Simulation summary

PBEsol predicts that the (223)[1-10] symmetric tilt CSL boundary (Σ = 17) in diamond-lattice C (remark: from thin grains and few k-points, so it can be tenths of an eV off; a lower structure may exist) has a highest occupied state energy referenced to the bulk valence-band maximum of -0.26 eV and a lowest unoccupied level relative to the bulk conduction band minimum of -0.18 eV. PBEsol + harmonic transition-state theory on rescaled r2SCAN geometries and vibrations gives interstitial hydrogen (H_i) diffusion in tetragonal Al2Cu (space group I4/mcm) (no tunneling, in the fastest direction, along [001], under 1 bar of H2, as if the solution stayed dilute and no compound formed) (remark: not checked against measurements; in at least one functional the barrier is too small to resolve; rough, as the barrier is comparable to kT) a log₁₀ of the permeability Φ (atoms m⁻¹ s⁻¹) at 100 °C of 13.8, a log₁₀ of the permeability Φ (atoms m⁻¹ s⁻¹) at 400 °C of 15.8 and a log₁₀ of the permeability Φ (atoms m⁻¹ s⁻¹) at 800 °C of 16.8. r2SCAN+rVV10 predicts that initially bare bixbyite In2O3(111), after adsorbing 20.3 H per nm² (1.78 nm² cell) (remark: a rebuilt layer, which a real surface needn't reach; electrons probably enter the slab's conduction band, so it's sensitive to the cell and method) has a ⟨q_Bader⟩ before modification, lifted surface In bonded to 4 added H of 1.92 e and a mean Bader charge of lifted surface In bonded to 4 H from the added atoms, after modification of 1.11 e. ωB97M-V//ωB97X-D3(BJ) gives the gas-phase dissociation InCl2(Me-amd) → InCl(Me-amd) + Cl (Me-amd: N,N'-dimethylacetamidinato) (remark: not checked against measurements) a ΔE_diss(0 K) of 4.08 eV. transition-state theory on optB88-vdW//r2SCAN+rVV10 gives the reaction Ru(tmm)(CO)3 → Ru(tmm)(CO)2* + CO* (Ru(tmm)(CO)3 = tricarbonyl(trimethylenemethane)ruthenium) at a full inhibitor layer of ethanethiol (bound by EtSH → C2H5S* + ½ H2; 6.3 per nm²) on clean Ru(0001) surface (1.57 nm² cell, gas at 10 Pa) (remark: not checked against measurements; a higher saddle may lie on the way; a spectator ligand has slipped on or left its metal; an unconfirmed saddle; the inhibitors move aside, over an unknown barrier; the product can fall back, so it assumes a further step that takes 1 s; with estimated vibrations) a base-10 logarithm of the per-site net rate in s⁻¹ at 150 °C, assuming no competing reactions of -41.8, a base-10 logarithm of the per-site net rate in s⁻¹ at 250 °C, assuming no competing reactions of -36.6 and a base-10 logarithm of the per-site net rate in s⁻¹ at 350 °C, assuming no competing reactions of -33.0. ωB97M-V/SMD//B3LYP-D4 gives the first transition state in the aqueous cleavage of the Si-N bond of Si(OH)3-NHSi(OH)3 (a cluster model of silicon nitride) by acid hydrolysis with H3O⁺ (3 further explicit waters, etchant at 1 mol/L, associative path; at this point: Si-O forms) a Wiberg bond index of the Si–N bond to the leaving group of 0.52, a net atomic charge of the silicon centre from intrinsic atomic orbitals of 1.88 e, a q_IAO(leaving N) of -0.97 e and a WBI of the forming Si–O bond of 0.20. HSE06 gives the oxygen–vacancy complex (O_C–V_C) in 4H-SiC (4H polytype, charge +1, spin 1/2, on the hexagonal site of C and the quasi-cubic site of C, about Cs symmetry, nucleus: C with 4 Si at 1.87 to 2.03 Å, 3.42 Å from the atom with the most spin, mean of 2 alike) an isotropic ¹³C hyperfine coupling constant of 35.2 MHz, a ¹³C anisotropic hyperfine parameter b (A∥ = a + 2b) of 5.08 MHz, a Voronoi spin population of the atom of 0.052 electrons, a l = 0 projected spin population in the atom's PAW sphere of 0.005 electrons and an atomic p spin population ρ_p (PAW sphere) of 0.029 electrons. r²SCAN gives a near-interface Si2O≡Si• center with added F in SiO2/Si(001) (1.3 Å into the Si from interface 1) (remark: one site in one model; the site was built around H, so may be tight; a lower structure may be missing; not checked against measurements) an energy of passivation with F2 molecules as the source or sink of atoms (E_F midway between the Si VBM and CBM, negative if exothermic) of -5.48 eV and an energy of passivation by HF with elimination of 1/2 H2 (E_F midway between the Si VBM and CBM, negative if exothermic) of -2.66 eV. HSE06 on r2SCAN geometries gives an O atom (bonded to 2 In and 1 Ga; to 3 In and 1 Ga without the defect; 2.94 Å from the defect) at an O vacancy (charge +2; the missing O was bonded to 3 In and 1 Ga; nearest metals Ga at 2.1 Å, In at 2.4 Å, In at 2.6 Å, Ga at 3.2 Å and In at 3.3 Å) in amorphous In-Ga mixed oxide with a molar In-to-Ga ratio of 2:1 (remark: such values missed their lab check; a learned potential made the glass) a ¹⁷O quadrupole coupling constant (C_Q) of 6.22 MHz. r2SCAN on r2SCAN+rVV10 geometries predicts that intact adsorbed NH3 on clean α-Al2O3(0001) slab (coverage 0.73 per nm²) has a ΔE_vac relative to the adsorbate-free surface of -0.81 eV. r²SCAN predicts that scandium-doped Hf0.5Zr0.5O2 in the polar Pca2_1 phase, Sc on 6.25% of cation sites with compensating V_O on 1.56% of O sites ((111) film at 0% biaxial strain, one quasi-random Hf15Zr15Sc2O63 cell) (remark: not checked against measurements) has a mean strain-clamped static permittivity, electronic plus ionic of 23.4, a film k value (static, out-of-plane, fixed strain) of 23.0, a mean high-frequency relative permittivity of 4.83, a clamped static relative permittivity along a (long axis) of 20.3, a strain-clamped static dielectric constant ε_bb of 24.8 and an ε_33^S (static, polar axis c) of 25.1. r²SCAN gives an O atom (bonded to 2 In and 2 Zn; 3.59 Å from the defect) at an O vacancy holding two H (charge 0; as two H on metals; the missing O was bonded to 1 In, 1 Ga and 2 Zn; nearest metals Ga at 1.8 Å, Zn at 2.0 Å, In at 2.2 Å, Zn at 2.3 Å and In at 3.6 Å) in a-InGaZnO4 (cooling rate 270 K/ps) (remark: not checked against measurements; a learned potential made the glass; with the core hole its sign may differ) an initial-state O 1s binding energy relative to the average for oxygen in the defect-free film of 0.15 eV and an initial-state O 1s core-level binding energy shift relative to the same atom in the defect-free structure of 0.01 eV. RPBE at r2SCAN's lattice gives Mg on Si's site next to interstitial H in beta-Si3N4 (space group P63/m) (charge 0, Cs symmetry, local vibrational mode: the highest of 3 found about its light atoms, mainly a stretch of N-H) a wave number within the harmonic approximation of 3266 1/cm. rev-vdW-DF2 gives Mg-for-Sn substitution in a freestanding 1T-phase SnSe2 monolayer (remark: not checked against measurements) a formation energy when neutral (from hcp Mg and α-Sn) of -0.44 eV. ωB97M-V/SMD//B3LYP-D4 with 12 explicit outer waters and a learned potential's vibrations gives the aqueous conversion of [In(C7H5O2)(H2O)5]²⁺ (pentagonal bipyramidal, singlet, ligand bound by 2 carboxyl O) to [In(C7H5O2)(H2O)5]²⁺ (octahedral, singlet, ligand bound by 1 carboxyl O) (ligand, in any protonation state: benzoate) (remark: not checked against measurements; unsure by about 10 kJ/mol) a standard Gibbs energy change (ΔG°, 25 °C) of 13.0 kJ mol⁻¹. HSE06 predicts that interstitial H next to interstitial N in wurtzite AlN (space group P63mc) (charge +1, spin 1/2, about C1 symmetry, nucleus: Al with 4 N at 1.84 to 1.93 Å, 2.73 Å from the atom with the most spin) has a ²⁷Al nuclear quadrupole coupling constant (NQCC) of 15.0 MHz, a nuclear quadrupole coupling asymmetry η of 0.27, a Voronoi spin population of the atom of 0.020 electrons, a l = 0 projected spin population in the atom's PAW sphere of 0.004 electrons, an atomic p spin population ρ_p (PAW sphere) of 0.011 electrons and an integrated d spin density inside the atomic PAW sphere of 0.006 electrons. rev-vdW-DF2//r2SCAN+rVV10 gives the etch step (*O)Si(OH)3 + H3PO4(g) → *OH + Si(OH)3(OPO(OH)2)(g) (H3PO4 breaking the last Si-O back bond; once the site has reacted with 2 H2O) on α-cristobalite SiO2(101) with 4.9 single silanols per nm² (1.63 nm² cell) (remark: r2SCAN+rVV10 missed its lab check on barriers) an activation barrier relative to the adsorbed reactants of 1.82 eV and a transition-state energy relative to the separated reactants of 0.54 eV. LAK + Boltzmann transport with a constant mean free path predicts that cubic AlCu4 (space group P2_13) (r2SCAN structure) (remark: not checked against measurements) has a transverse orbital magnetoresistance Δρ/ρ at Bλ = 100 T nm (averaged over three axes) of 2.2 %, a transverse orbital magnetoresistance Δρ/ρ at Bλ = 1000 T nm (averaged over three axes) of 48 %, an orbital Δρ_∥/ρ_0 averaged over three axes at Bℓ = 100 T·nm of 0.97 % and an orbital Δρ_∥/ρ_0 averaged over three axes at Bℓ = 1000 T·nm of 17 %. r2SCAN+rVV10 predicts that bromine on the selenium site in monoclinic As2Se3 (on the 4e site with 2 As neighbours at a mean 2.43 Å) has a no. of unpaired e⁻ (charge +1) of 0.0, a no. of unpaired e⁻ (charge 0) of 1, a no. of unpaired e⁻ (charge -1) of 0.0 and a local magnetic moment on the Br atom in charge state 0, within its PAW sphere of 0.04 μB. r²SCAN predicts that Cl on O's site in amorphous In-Ga-Zn oxide (In:Ga:Zn = 1:2:1) (at an O site originally bonded to Ga at 1.95 Å, Ga at 1.98 Å, Zn at 2.03 Å, In at 2.16 Å) (remark: a learned potential made the glass; not checked against measurements; one site in one model) has a V_O filling energy per ½Cl2 (charge 0 vacant, +1 occupied, ε_F at the CBM, negative if energy is released) of -2.30 eV and a V_O filling energy per ½Cl2 (charge +2 vacant, +1 occupied, ε_F at the CBM, negative if energy is released) of -2.26 eV. scalar-relativistic r2SCAN gives an isolated pair of neutral Ti and Mo atoms (lowest electronic state found, positive if the Mo end is positive) a permanent dipole moment (PDM) at R = 2 Å of -0.60 D. PBE0-D3(BJ)/SMD//B3LYP-D4 gives Ga-N bond breaking by NH3(aq) in GaN modeled as a Ga(OH)2(H2O)-NHGa(OH)2(H2O) cluster (3 further explicit waters, etchant at 1 mol/L, a path on which the metal first binds the new group) (remark: this method missed its lab check; the metal has fewer neighbors than in many solids, so may react far more easily than its film; the metal may hold too few waters; ωB97M-V's barriers on metals are below measured ones; forms with a further bridge, which can be much lower, were left out) a ΔG‡ at 25 °C (maximum rise in G from the reactants or any prior minimum) of 62.6 kJ mol⁻¹ and a per-bond log10 TST rate (rate in s⁻¹) for 1 M etchant at T = 25 °C of 1.8. r2SCAN+rVV10 gives a rutile (110) TiO2/SiO2 SL (1 and 3 cation planes in turn, stress-free, space group Pmm2, the ideal rutile cell's axes a ≤ b) (remark: not checked against measurements; undoped rutile TiO2 comes out much too soft) a mean polar off-centring of titanium along the a axis of 0.000 angstrom, a b component of the average Ti polar displacement of 0.000 angstrom, a mean polar off-centring of titanium along the c axis of 0.065 angstrom and an ionic polarisation using formal charges of 5.4 μC/cm2. rev-vdW-DF2 on r2SCAN+rVV10 geometries gives the reaction Ga-O + H2O → Ga-OH + H-O of one molecule with one Ga-O bond in amorphous Ga2O3 (at one 1.84 Å bond picked as typical, with the attacked Ga bonded to 4 O, and the leaving O to 3 Ga at angles of 114° and 114° to the bond) (remark: not checked against measurements; a learned potential made the glass; other bonds change too; the search is unsure in glasses with a metal) an E(pre-reaction complex) − E(empty glass) − E(free molecule) of 0.58 eV.